Computed values

DFT (r2SCAN) predicts that Al3GaTe6 [P1] (remark: doubtful) has an average ε_∞ of 7.442 and a directionally averaged long-wavelength refractive index of 2.728.

DFT (r2SCAN) gives SrCaTi2O6 [Imm2] an average ε_∞ of 5.554 and a directionally averaged long-wavelength refractive index of 2.357.

r2SCAN+D4 predicts that InAl2N3 [P3m1] (+1.5% equibiaxial strain in (10-10)) (remark: doubtful) has an average ε_∞ of 5.229 and a directionally averaged long-wavelength refractive index of 2.287.

DFT (PBEsol) predicts that Mg2CdP2 [P3m1] (remark: doubtful) has an average ε_∞ of 11.88 and a directionally averaged long-wavelength refractive index of 3.447.

DFT (PBEsol) predicts that RbMg4SbBi2 [P4/mmm] (fixed CsMg4SbBi2 cell) (remark: doubtful: two programs disagree under PBEsol) has an average ε_∞ of 10.74 and a directionally averaged long-wavelength refractive index of 3.277.

DFT (LDA) gives MgZn5O6 [P-3m1] an average ε_∞ of 4.864 and a directionally averaged long-wavelength refractive index of 2.205.

DFT (r2SCAN) predicts that Sr2LaTaSe6 [R-3] (fixed Ba2LaTaSe6 cell) (remark: doubtful) has an average ε_∞ of 8.504 and a directionally averaged long-wavelength refractive index of 2.916.

DFT (PBEsol) predicts that Sr2Ca2SiGeO8 [C2] has an average ε_∞ of 3.258 and a directionally averaged long-wavelength refractive index of 1.805.

DFT (r2SCAN) gives Cs5HBrF3 [Cm] an average ε_∞ of 2.450 and a directionally averaged long-wavelength refractive index of 1.565.

N12 gives Sr2ScSbO6 [R-3] an average ε_∞ of 4.098, a directionally averaged long-wavelength refractive index of 2.024 and a Δn (n_e − n_o) of -0.017.

HLE16 predicts that CaMg5N4 [C2] has an average ε_∞ of 5.369 and a directionally averaged long-wavelength refractive index of 2.317.

DFT (r2SCAN) predicts that PbCd5Te5S [R3] (remark: doubtful) has an average ε_∞ of 7.772 and a directionally averaged long-wavelength refractive index of 2.788.